DFT results

gaseous BMe2Et, name: ethyldimethylborane by CCSD(T)//ωB97X-D3(BJ) -> vertical ionization energy 10.53 eV, adiabatic ionization energy 9.44 eV
wurtzite Al0.83Sc0.17N with Ga on 33.3% of the cation sites, stress-free, one quasi-random Al24Ga16Sc8N48 cell, single domain by HSE06 (remark: the same calculation in r2SCAN+rVV10 missed its lab check) -> piezoelectric constant d33 7.6 pm/V, piezoelectric constant d31 -3.1 pm/V, piezoelectric constant d15 -3.0 pm/V, piezoelectric constant d33,f of a clamped film (along c) 5.14 pm/V
reaction MoH2Cp2* + O* → MoH2(Cp)* + cyclo[CH(O)CHCHCHCH]* on Mo(110) by r2SCAN+rVV10//rev-vdW-DF2 (remark: the same calculation in rev-vdW-DF2 missed its lab check; a lower minimum lies just before the saddle) -> activation barrier from the separately adsorbed reactants 0.94 eV
gaseous HfCpF2, name: (cyclopentadienyl)difluorohafnium by binary-encounter-Bethe (BEB) theory on Hartree-Fock orbitals with an ωB97M-V threshold (remark: not checked against measurements; Hartree-Fock's electronic state may differ from DFT's) -> total electron-impact ionization cross section at 8 eV 0.224 Å², total electron-impact ionization cross section at 10 eV 0.603 Å², total electron-impact ionization cross section at 12 eV 1.47 Å², total electron-impact ionization cross section at 15 eV 2.59 Å², total electron-impact ionization cross section at 20 eV 5.37 Å², total electron-impact ionization cross section at 30 eV 10.1 Å²
isolated O⁰–I⁰ atom pair, for the lowest-energy unrestricted determinant found by scalar-relativistic r2SCAN -> net number of unpaired spins (1.8 Å apart) 1
anatase cell of 12 TiO$_{2}$ units in which strontium replaces 1 of the titanium atoms and 1 oxygen atom is missing, lowest-energy config. found, stress σ = 0, s.g. P1, ideal anatase axes a ≤ b by PBEsol on r2SCAN+rVV10 geometries (remark: not checked against measurements; the anatase cell is partly reconstructed) -> mean Born effective charge of O along a -2.84 e, mean Born effective charge of O along b -3.04 e, mean Born effective charge of O along c -2.67 e
amorphous InGaZnO$_{4}$ slab with an areal density of 6.9 OH per nm², etch step *Ga + *OH + HF(g) + NH3(g) → *Ga-F + H2O(g) + NH3(g) (HF turning OH into H2O, with NH3 as the proton's relay, with its F going to Ga), cell area 1.16 nm² by r2SCAN+rVV10 (remark: not checked against measurements; one patch of a glass that a learned potential made; the surface is metastable, as it has a lower form) -> co-adsorption energy of both molecules before reaction (negative if bound) -1.59 eV, reaction energy (from the separated reactants to the separated products) -0.34 eV, reaction energy (from the separated reactants to the separated products, at the best site found) -0.39 eV
H$_{2}$O + SiH(OH)$_{2}$(SiH$_{3}$) → SiH(OH)$_{3}$ + SiH$_{4}$ (in water), pure water as a continuum only, non-dissociated solutes at 1 mol/L by r2SCAN-D4/SMD//B3LYP-D4 (remark: checked against only a few measurements) -> Gibbs energy of reaction at 25 °C -127.3 kJ/mol